Simulation summary

DFT-PBEsol run on AlCTi2 MAX phase finished: atomic volume = 13.6 Å3/atom